Computed values

wurtzite-structure AlN with 50% of its cation sites occupied by Sc, (0001) growth plane, 0% biaxial strain, disorder represented by a single quasi-random Al24Sc24N48 supercell
functional: r2SCAN+rVV10
remark: not checked against measurements
longitudinal sound velocity v_33^D: 7.96 km s⁻¹

wurtzite-structure Al0.75Sc0.25N with 16.7% of its cation sites occupied by Y, (0001) growth plane, +1% biaxial strain, disorder represented by a single quasi-random Al28Sc12Y8N48 supercell
functional: PBEsol
remark: not checked against measurements
longitudinal sound velocity v_33^D: 7.69 km s⁻¹

wurtzite AlN with In on 8.33% of the cation sites, (0001) film at -2% biaxial strain, one quasi-random Al44In4N48 cell
functional: PBEsol
remark: not checked against measurements
longitudinal sound velocity v_33^D: 10.42 km s⁻¹

(Mg, Ti)-codoped w-Al0.67Sc0.33N with Mg on 4.17% and Ti on 4.17% of cation sites, relaxed lattice parameters and positions (zero stress), one Al28Sc16Ti2Mg2N48 SQS, no configurational averaging
functional: LDA
longitudinal sound velocity v_33^D: 8.20 km s⁻¹

wurtzite-structure GaN with 8.33% of its cation sites occupied by Gd, relaxed lattice parameters and positions (zero stress), one Ga44Gd4N48 SQS, no configurational averaging
functional: LDA
remark: not checked against measurements
longitudinal sound velocity v_33^D: 7.30 km s⁻¹

wurtzite-structure AlN with 16.7% of its cation sites occupied by In, (0001) growth plane, -2% biaxial strain, disorder represented by a single quasi-random Al40In8N48 supercell
functional: r2SCAN
remark: not checked against measurements
longitudinal sound velocity v_33^D: 9.95 km s⁻¹

(Sr, Zr)-codoped w-GaN with Sr on 25% and Zr on 25% of cation sites, relaxed lattice parameters and positions (zero stress), one Ga24Sr12Zr12N48 SQS, no configurational averaging
functional: PBEsol
remark: not checked against measurements
longitudinal sound velocity v_33^D: 5.50 km s⁻¹

wurtzite-structure GaN with 33.3% of its cation sites occupied by Y, (0001) growth plane, +2% biaxial strain, disorder represented by a single quasi-random Ga32Y16N48 supercell
functional: r2SCAN+rVV10
remark: not checked against measurements
longitudinal sound velocity v_33^D: 6.50 km s⁻¹

wurtzite AlN with Zn on 25% of the cation sites and Ge on 25% of the cation sites, stress-free, one quasi-random Al24Zn12Ge12N48 cell
functional: r2SCAN
longitudinal sound velocity v_33^D: 9.06 km s⁻¹

wurtzite-structure AlN with 50% of its cation sites occupied by In, relaxed lattice parameters and positions (zero stress), one Al24In24N48 SQS, no configurational averaging
functional: r2SCAN
longitudinal sound velocity v_33^D: 7.56 km s⁻¹

(Ca, Si)-codoped w-AlN with Ca on 8.33% and Si on 8.33% of cation sites, (0001) growth plane, +2% biaxial strain, disorder represented by a single quasi-random Al40Ca4Si4N48 supercell
functional: r2SCAN
remark: not checked against measurements
longitudinal sound velocity v_33^D: 10.11 km s⁻¹

(Zn, Hf)-codoped w-Al0.67Sc0.33N with Zn on 2.08% and Hf on 2.08% of cation sites, relaxed lattice parameters and positions (zero stress), one Al30Sc16HfZnN48 SQS, no configurational averaging
functional: r2SCAN+rVV10
longitudinal sound velocity v_33^D: 8.43 km s⁻¹